DFT results

Stillinger-Weber (force field) predicts that ordered CdSe<sub>0.25</sub>Te<sub>0.75</sub> (No. 8) has an average volume per atom of 32.3 Å3/atom.